First-principles data

[r2SCAN+rVV10] CsTiTe₂ in R3̄m: mean surface energy of the equilibrium shape = 0.25 J/m², share of the equilibrium shape on its main form of face = 53 %, flatness of the equilibrium shape = 1, elongation of the equilibrium shape = 1.44, sphericity of the equilibrium shape = 0.88, formation energy of a 5 nm particle = -0.956 eV per atom
[r2SCAN+rVV10] Tl₃TaTe₄ in I4̄3m: mean surface energy of the equilibrium shape = 0.25 J/m², flatness of the equilibrium shape = 1, elongation of the equilibrium shape = 1, sphericity of the equilibrium shape = 0.93, formation energy of a 5 nm particle = -0.279 eV per atom
[r2SCAN] KBa₂LaPd₄ in P2₁/m: mean surface energy of the equilibrium shape = 0.36 J/m², share of the equilibrium shape on its main form of face = 53 %, flatness of the equilibrium shape = 2.31, elongation of the equilibrium shape = 1, sphericity of the equilibrium shape = 0.78, formation energy of a 5 nm particle = -0.400 eV per atom
[r2SCAN+rVV10] Cs3Ag14Cd10 in P-3: mean surface energy of the equilibrium shape = 0.27 J/m², share of the equilibrium shape on its main form of face = 71 %, flatness of the equilibrium shape = 4.26, elongation of the equilibrium shape = 1, formation energy of a 5 nm particle = 0.056 eV per atom
[r2SCAN+U] FeOF in Pbam: mean surface energy of the equilibrium shape = 0.79 J/m², share of the equilibrium shape on its main form of face = 48 %, flatness of the equilibrium shape = 2.06, elongation of the equilibrium shape = 1.14, sphericity of the equilibrium shape = 0.83, formation energy of a 5 nm particle = -2.039 eV per atom
[r2SCAN] LiLaO₂ in P2₁/c: mean surface energy of the equilibrium shape = 0.83 J/m², share of the equilibrium shape on its main form of face = 33 %, flatness of the equilibrium shape = 1.02, elongation of the equilibrium shape = 1.07, sphericity of the equilibrium shape = 0.91, formation energy of a 5 nm particle = -2.945 eV per atom
[r2SCAN] CuTaO₃ in C2/m: mean surface energy of the equilibrium shape = 0.72 J/m², share of the equilibrium shape on its main form of face = 36 %, flatness of the equilibrium shape = 1.19, elongation of the equilibrium shape = 1.02, sphericity of the equilibrium shape = 0.92, formation energy of a 5 nm particle = -2.185 eV per atom
[r2SCAN+rVV10] TlZr₄Te₅ in P6̄m2: mean surface energy of the equilibrium shape = 0.72 J/m², share of the equilibrium shape on its main form of face = 50 %, flatness of the equilibrium shape = 2.15, elongation of the equilibrium shape = 1, sphericity of the equilibrium shape = 0.83, formation energy of a 5 nm particle = -0.780 eV per atom
[r2SCAN+rVV10] MgIn₃ in Pm3̄m: mean surface energy of the equilibrium shape = 0.60 J/m², share of the equilibrium shape on its main form of face = 43 %, flatness of the equilibrium shape = 1, elongation of the equilibrium shape = 1, sphericity of the equilibrium shape = 0.96, formation energy of a 5 nm particle = 0.041 eV per atom
[r2SCAN+rVV10] La₇C₃₆O₆ in P3̄1m: mean surface energy of the equilibrium shape = 1.06 J/m², share of the equilibrium shape on its main form of face = 52 %, flatness of the equilibrium shape = 3.92, elongation of the equilibrium shape = 1, sphericity of the equilibrium shape = 0.69, formation energy of a 5 nm particle = -0.664 eV per atom
[r2SCAN] PrIr4Hg2B2 in P-31m: mean surface energy of the equilibrium shape = 0.92 J/m², share of the equilibrium shape on its main form of face = 58 %, flatness of the equilibrium shape = 2.59, elongation of the equilibrium shape = 1, sphericity of the equilibrium shape = 0.75, formation energy of a 5 nm particle = -0.294 eV per atom
[r2SCAN] Rh in P6̄2m (remark: with most of the surface rearranged): mean surface energy of the equilibrium shape = 2.12 J/m², share of the equilibrium shape on its main form of face = 32 %, flatness of the equilibrium shape = 1.56, elongation of the equilibrium shape = 1, formation energy of a 5 nm particle = 0.322 eV per atom